With PET-MAD-S 1.6+D3(BJ) (machine-learned potential), we obtain for BaLaSe₂F in P4/nmm an elastic constant C11 of 89.00 GPa, an elastic constant C12 of 34.32 GPa, an elastic constant C13 of 31.05 GPa, an elastic constant C33 of 58.15 GPa and an elastic constant C44 of -4.85 GPa. Calculations on NaScO₂ in R-3m with HSE06 hybrid DFT (remark: doubtful: the cell is unstable against strain in DFT) yield an elastic constant C11 of 210.4 GPa, an elastic constant C12 of 57.52 GPa, an elastic constant C13 of 30.75 GPa, an elastic constant C33 of 303.9 GPa and an elastic constant C44 of -29.41 GPa. Calculations on Ca₂HgO₃ in P-3m1 with r2SCAN meta-GGA (remark: doubtful: the cell is unstable against strain in DFT) yield an elastic constant C11 of 183.8 GPa, an elastic constant C12 of 103.2 GPa, an elastic constant C13 of 82.49 GPa, an elastic constant C33 of 184.9 GPa and an elastic constant C44 of -48.59 GPa. With PET-OMat-S (machine-learned potential), we obtain for Sc₃CoSn₃Ge₂ in P-62m an elastic constant C11 of 15.64 GPa, an elastic constant C12 of 172.1 GPa, an elastic constant C13 of 44.95 GPa, an elastic constant C33 of 128.8 GPa and an elastic constant C44 of 15.05 GPa. With SevenNet-0 (machine-learned potential), we obtain for PdPtNi2Ge2 in P4mm an elastic constant C11 of 175.9 GPa, an elastic constant C12 of 165.2 GPa, an elastic constant C13 of 148.4 GPa, an elastic constant C33 of 264.2 GPa and an elastic constant C44 of -9.05 GPa. Calculations on K₂I₃BrF₂ in I4mm with PET-MAD-S 1.6 (machine-learned potential) yield an elastic constant C11 of 19.22 GPa, an elastic constant C12 of 17.34 GPa, an elastic constant C13 of 6.29 GPa, an elastic constant C33 of 86.11 GPa and an elastic constant C44 of -4.12 GPa. Calculations on Mn₄C in Pm-3m (on the lattice of Mn4N) with r2SCAN meta-GGA (remark: doubtful) yield an elastic constant C11 of 2.27 GPa and an elastic constant C12 of -3.78 GPa. Calculations on magnesium metagermanate (MgGeO₃) in P4mm with SevenNet-l3i5+D3(BJ) (machine-learned potential) yield an elastic constant C11 of 199.9 GPa, an elastic constant C12 of 118.9 GPa, an elastic constant C13 of 42.58 GPa, an elastic constant C33 of 155.6 GPa and an elastic constant C44 of -894.0 GPa. Calculations on W₃Pd₂ in I4/mmm with PET-OMAD-S (machine-learned potential) yield an elastic constant C11 of 495.2 GPa, an elastic constant C12 of 145.3 GPa, an elastic constant C13 of 185.2 GPa, an elastic constant C33 of 396.7 GPa and an elastic constant C44 of 48.90 GPa. Calculations on Ag₂Al in I4/mmm with SevenNet-l3i5 (machine-learned potential) yield an elastic constant C11 of 87.88 GPa, an elastic constant C12 of 96.96 GPa, an elastic constant C13 of 85.21 GPa, an elastic constant C33 of 114.2 GPa and an elastic constant C44 of 26.17 GPa. Calculations on LaScGeN₂O₂ in P3m1 with DFT (PBEsol) (remark: doubtful: the cell is unstable against strain in DFT) yield an elastic constant C11 of 136.5 GPa, an elastic constant C12 of 88.39 GPa, an elastic constant C13 of 84.64 GPa, an elastic constant C33 of 240.9 GPa and an elastic constant C44 of -15.90 GPa. With PET-OMat-S (machine-learned potential), we obtain for IrPt₄Al₅ in P4/mmm (on the lattice of IrCo4Al5) an elastic constant C11 of 421.6 GPa, an elastic constant C12 of 419.4 GPa, an elastic constant C13 of 441.0 GPa, an elastic constant C33 of 415.9 GPa and an elastic constant C44 of 178.7 GPa. Calculations on CClSb in I4mm with r²SCAN+D3(BJ) yield an elastic constant C11 of 3.92 GPa, an elastic constant C12 of 5.65 GPa, an elastic constant C13 of 1.07 GPa, an elastic constant C33 of 15.44 GPa and an elastic constant C44 of -1.48 GPa. Calculations on LaAg3Sb2 in P-3m1 with DFT (PBEsol) yield an elastic constant C11 of 149.2 GPa, an elastic constant C12 of 62.28 GPa, an elastic constant C13 of 47.69 GPa, an elastic constant C33 of 101.8 GPa and an elastic constant C44 of 10.99 GPa. Calculations on CsLaIn₂Cl₆ in R3 with MACE-MPA-0 (machine-learned potential) yield an elastic constant C11 of 14.63 GPa, an elastic constant C12 of 17.37 GPa, an elastic constant C13 of 10.13 GPa, an elastic constant C33 of 13.54 GPa and an elastic constant C44 of 3.13 GPa. Calculations on HfTaW₂Ge₂ in P4mm with DFT (PBEsol) (remark: doubtful: the cell is unstable against strain in DFT) yield an elastic constant C11 of 206.8 GPa, an elastic constant C12 of 282.2 GPa, an elastic constant C13 of 133.4 GPa, an elastic constant C33 of 388.8 GPa and an elastic constant C44 of 68.61 GPa.